Computed values

| crystal | symmetry | theory | result |
|---|---|---|---|
| CmTeI | #59 | r2SCAN+rVV10 | m*_DOS,h 1.7 m0; valence-band effective DOS at 300 K 5.5e+19 cm^-3; separation of the two highest valence bands in the VBM spin channel 0.00 eV |
| SrTeO₃·H₂O | #14 | r2SCAN+rVV10 | m*_DOS,h 5.6 m0; valence-band effective DOS at 300 K 3.3e+20 cm^-3; energy separation between the two highest valence bands 0.04 eV |
| PuKBr₄ | #12 | r2SCAN+rVV10 | m*_DOS,h 21 m0; valence-band effective DOS at 300 K 2.5e+21 cm^-3; separation of the two highest valence bands in the VBM spin channel 0.02 eV; energy offset to the valence-band maximum of the other spin channel 1.50 eV |
| HgPb₂O₂I₂ | #12 | r2SCAN+rVV10 | m*_DOS,h 2.9 m0; valence-band effective DOS at 300 K 1.3e+20 cm^-3; energy separation between the two highest valence bands 0.06 eV |